At the HSE06 defect energies in mass action level, 4H-SiC, doped with 10^20.7 cm⁻³ Al, grown at 2200 °C with anion share 1 and 10^−1 bar of hydrogen, annealed at 1200 °C (remark: hydrogen from H2 or its compound with the anion, whichever gives it the lower chemical potential) shows a log10 of the holes per cm³ of 20.36, a log10 of the compensating charge per cm³ of 19.27, a log10 of the solubility per cm³ of 20.30 and a supersaturation of 0.460 eV.
According to r2SCAN+rVV10, CsCl-type thallium bromide has an energy of formation of -0.95 eV per atom. As measured, it has a formation enthalpy of -173.2 kJ/mol (298.15 K).
At the r2SCAN (on a learned potential's structures, which DFT didn't relax again where its forces were small, with any size correction from that potential's own relaxations) level, BeSr₂Ge₂O₇ (P4̄2₁m, no. 113) (ion: Cu, by: interstitial, directions: 1) shows a migration barrier for interstitial Cu of 1.82 eV.
At the r2SCAN+rVV10 level, double perovskite MgBa₂TeO₆ shows a hole self-trapping energy of 0.31 eV and a depth of the self-trapped hole's level of 1.33 eV.